First-principles data

| Crystal | Space group | System | Theory | Remark | Result |
|---|---|---|---|---|---|
| tin silicide Sn5Si9 | R3m | ε = +2.4% along [11-20], all other strain components zero | PET-OMAD-S (machine-learned potential) | - | elastic strain energy 4.666 meV/atom; uniaxial stress (+ tensile, − compressive) 2.473 GPa |
| Sr2HfTiO6 | P4/mmm | +2% biaxial strain in the (001) plane, other dimensions held | PET-OMAD-S (machine-learned potential) | - | elastic strain energy 12.62 meV/atom; average in-plane stress (tensile positive) 7.532 GPa |
| magnesium zirconium oxide MgZr2O5 | Cmcm | (001) biaxial strain, ε = -1.5% | PBEsol | - | elastic strain energy 6.840 meV/atom; average in-plane stress (tensile positive) -5.348 GPa |
| ordered Ge0.25Si0.75 | Fmm2 | -1.5% uniaxial strain parallel to [001] | Tersoff (force field) | - | elastic strain energy 0.952 meV/atom; uniaxial stress (+ tensile, − compressive) -0.918 GPa |
| lanthanum yttrium sulfide LaYS3 | P3m1 | +0.5% uniaxial strain parallel to [11-20] | PBEsol | - | elastic strain energy 0.047 meV/atom; uniaxial stress (+ tensile, − compressive) 0.132 GPa |
| Sn3SeTe2 | P-3m1 | -1.2% biaxial strain in the (0001) plane | PET-OMAD-S (machine-learned potential) | - | elastic strain energy 1.265 meV/atom; average in-plane stress (tensile positive) -0.584 GPa |
| tetragonal perovskite SrTaNO2 | - | (001) biaxial strain, ε = -2.4% | PET-MAD-S 1.6 (machine-learned potential) | - | elastic strain energy 17.06 meV/atom; average in-plane stress (tensile positive) -9.140 GPa |
| indium telluride InTe | - | 2D sheet, both in-plane lattice constants changed by +1% | PW91 | - | elastic strain energy 0.816 meV/atom; average in-plane stress σ2D (+ tensile, − compressive) 0.512 N/m |
| ordered Hf0.5Ti0.5Ge0.5Si1.5 | C2 | -2.4% equibiaxial strain in (010), other strain components zero | PET-OMat-S (machine-learned potential) | - | elastic strain energy 22.77 meV/atom; average in-plane stress (tensile positive) -10.27 GPa |
| Ti-Ta-Ru compound Ti2TaRu3 | Cmmm | +1.5% shear deformation between [001] and [100] | PET-OMAD-S (machine-learned potential) | - | elastic strain energy 0.975 meV/atom; tangential stress 1.394 GPa |
| tin lead germanide SnPbGe2 | P-4m2 | ε = -3% along [001], all other strain components zero | PBE | doubtful: it includes the strain energy of another functional's geometry | elastic strain energy 21.61 meV/atom |
| bismuth telluride BiTe | Fm-3m | +1.5% equibiaxial strain in (110), other strain components zero | PET-OMAD-S (machine-learned potential) | - | elastic strain energy 4.988 meV/atom; average in-plane stress (tensile positive) 1.475 GPa |
| SbBN2 | C2/m | (100) biaxial strain, ε = +2.4% | rVV10 | - | elastic strain energy 17.77 meV/atom; average in-plane stress (tensile positive) 8.133 GPa |
| W3S5Se | Cm | (001) biaxial strain, ε = +2% | GFN1-xTB (tight binding) | - | elastic strain energy 9.704 meV/atom; average in-plane stress (tensile positive) 4.368 GPa |
| ZrTi2N3 | Immm | -3% uniaxial strain along [010] | PET-MAD-S 1.6 (machine-learned potential) | - | elastic strain energy 16.29 meV/atom; uniaxial stress (+ tensile, − compressive) -17.12 GPa |
| Sr2ZrSnO6 | I4/m | +2.25% biaxial strain in the (001) plane, other dimensions held | PET-MAD-S 1.6 (machine-learned potential) | - | elastic strain energy 13.98 meV/atom; average in-plane stress (tensile positive) 6.992 GPa |
| sodium nickel chloride Na2NiCl4 | I41/amd | +4.5% equibiaxial strain in (001), other strain components zero | PET-OMat-S (machine-learned potential) | - | elastic strain energy 16.38 meV/atom; average in-plane stress (tensile positive) 2.116 GPa |
| alpha-CsCl | Pm-3m | +1.5% biaxial strain in the (001) plane | CHGNet 0.3.0 (machine-learned potential) | - | elastic strain energy 1.615 meV/atom; average in-plane stress (tensile positive) 0.459 GPa |
| W2MoS5Se | - | 2D sheet, +1% uniaxial strain along the shortest lattice vector | GFN1-xTB (tight binding) | - | elastic strain energy 0.929 meV/atom; 2D uniaxial stress σ (positive in tension) 0.971 N/m |
| Pd-Zn-Al compound PdZnAl4 | I422 | (100) biaxial strain, ε = -1.2% | PET-OMat-S (machine-learned potential) | - | elastic strain energy 1.807 meV/atom; average in-plane stress (tensile positive) -1.562 GPa |
| ordered Zr0.25Ti0.75N | Cmmm | (001) biaxial strain, ε = -1.6% | PET-MAD-S 1.6 (machine-learned potential) | - | elastic strain energy 8.093 meV/atom; average in-plane stress (tensile positive) -8.020 GPa |
| GeSi3C3Sn | Cm | +2.25% biaxial strain in the (001) plane, other dimensions held | r²SCAN | doubtful | elastic strain energy 15.10 meV/atom |
| yttrium scandium nitride YSc6N7 | C2/m | (010) biaxial strain, ε = -2% | MACE-MPA-0+D3(BJ) (machine-learned potential) | - | elastic strain energy 14.10 meV/atom; average in-plane stress (tensile positive) -10.04 GPa |
| ErSi2 | P6/mmm | -2% biaxial strain in the (0001) plane | CHGNet 0.3.0 (machine-learned potential) | - | elastic strain energy 7.140 meV/atom; average in-plane stress (tensile positive) -3.020 GPa |
| ordered AlP0.5Sb0.5 | R3m | +1% equibiaxial strain in (0001), other strain components zero | LDA | - | elastic strain energy 2.472 meV/atom; average in-plane stress (tensile positive) 1.605 GPa |
| tin zinc oxide Sn2ZnO3 | - | 2D sheet, both in-plane lattice constants changed by +2% | PET-OMAD-S (machine-learned potential) | - | elastic strain energy 5.534 meV/atom; average in-plane stress σ2D (+ tensile, − compressive) 1.204 N/m |
| Sr3HfTi2O9 | P4/mmm | +4.5% shear strain between [100] and [001] | MACE-MPA-0 (machine-learned potential) | doubtful: the cells may differ in a second way, such as a distortion that only some of them made, so their differences needn't come from the stated change | elastic strain energy 6.349 meV/atom |
| ordered Ge0.375Si0.625 | P3m1 | (0001) biaxial strain, ε = -0.5% | PET-MAD-S 1.6 (machine-learned potential) | - | elastic strain energy 0.676 meV/atom; average in-plane stress (tensile positive) -1.020 GPa |
| MoSi2-type OsAl2 | - | (001) biaxial strain, ε = -1.6% | PET-OMAD-S (machine-learned potential) | - | elastic strain energy 7.533 meV/atom; average in-plane stress (tensile positive) -5.590 GPa |
| HfSSe | - | 2D sheet, +0.8% uniaxial strain along the shortest lattice vector | MACE-MPA-0 (machine-learned potential) | - | elastic strain energy 0.540 meV/atom; 2D uniaxial stress σ (positive in tension) 0.533 N/m |
| indium scandium oxide InScO3 | P63/mmc | +1% equibiaxial strain in (0001), other strain components zero | PBEsol | - | elastic strain energy 3.165 meV/atom; average in-plane stress (tensile positive) 4.160 GPa |
| TiSiC2 | P63mc | (0001) biaxial strain, ε = +1.5% | PBE | - | elastic strain energy 5.196 meV/atom; average in-plane stress (tensile positive) 4.812 GPa |